Task: estimate the r²SCAN+rVV10 on rescaled r²SCAN geometries result for He_i migration in Al3Ti (I4/mmm, #139) (remark: not checked against measurements).
Answer: Em (3D diffusion, without ZPE) 0.96 eV and ZPE-corrected 3D migration barrier (ZPE from r2SCAN) 0.90 eV

Q: What does r²SCAN+rVV10 on rescaled r²SCAN geometries give for P migration by the interstitial mechanism in IrSi (Pnma) (at rest P takes a site of Si and pushes that atom out) (remark: not checked against measurements; the lowest interstitial has a host atom off its site, which may take a high barrier to reach; in the undisturbed crystal it would dissolve less, bind to vacancies more strongly and perhaps move faster; one hop wasn't confirmed by a DFT saddle, so a barrier may be higher)?
A: The Em (3D diffusion, without ZPE) is 1.73 eV and the ZPE-corrected 3D migration barrier (ZPE from r2SCAN) is 1.72 eV.

Q: What does r²SCAN+rVV10 on rescaled r²SCAN geometries give for He_i migration in AlTi (P4/mmm, #123) (remark: not checked against measurements; run without spin, though r2SCAN would give the crystal moments)?
A: The Em (3D diffusion, without ZPE) is 0.29 eV and the ZPE-corrected 3D migration barrier (ZPE from r2SCAN) is 0.27 eV.

Q: What does r²SCAN+rVV10 on rescaled r²SCAN geometries give for Cl_i migration in O2Ru (P42/mnm, #136) (at the energy minimum Cl displaces one O atom and sits on its lattice site) (remark: not checked against measurements; run without spin, though r2SCAN would give the crystal moments; an unconverged hop may be higher; reaching this path from the most stable site may cost more)?
A: The Em (3D diffusion, without ZPE) is 0.89 eV and the ZPE-corrected 3D migration barrier (ZPE from r2SCAN) is 0.88 eV.

Q: What does r²SCAN+rVV10 on rescaled r²SCAN geometries give for P_i migration in Al2Pt (Fm-3m, #225) (at the energy minimum P displaces one Pt atom and sits on its lattice site) (remark: not checked against measurements; the lowest interstitial has a host atom off its site, which may take a high barrier to reach; in the undisturbed crystal it would dissolve less, bind to vacancies much more strongly and perhaps move faster; reaching this path from the most stable site may cost more)?
A: The Em (3D diffusion, without ZPE) is 2.32 eV and the ZPE-corrected 3D migration barrier (ZPE from r2SCAN) is 2.32 eV.

Task: estimate the PBEsol on rescaled r²SCAN geometries result for Ar_i migration in Si2Zr (Cmcm, #63) (at the energy minimum Ar displaces one Si atom and sits on its lattice site) (remark: not checked against measurements; the small cell strains the saddle, raising its energy; reaching this path from the most stable site may cost more).
Answer: Em (3D diffusion, without ZPE) 3.74 eV and ZPE-corrected 3D migration barrier (ZPE from r2SCAN) 3.73 eV

Q: What does r²SCAN+rVV10 on rescaled r²SCAN geometries give for Cl_i migration in Ag (Fm-3m, #225) (remark: not checked against measurements)?
A: The Em (3D diffusion, without ZPE) is 0.30 eV and the ZPE-corrected 3D migration barrier (ZPE from r2SCAN) is 0.29 eV.

Q: What does r²SCAN+rVV10 on rescaled r²SCAN geometries give for I_i migration in NTi2 (P42/mnm, #136) (remark: not checked against measurements; the lowest interstitial has a host atom off its site, which may take a high barrier to reach; in the undisturbed crystal it would dissolve less, bind to vacancies more strongly and perhaps move faster; the small cell strains the interstitial, raising its energy; the small cell strains the saddle, raising its energy; reaching this path from the most stable site may cost more)?
A: The Em (3D diffusion, without ZPE) is 2.17 eV and the ZPE-corrected 3D migration barrier (ZPE from r2SCAN) is 2.16 eV.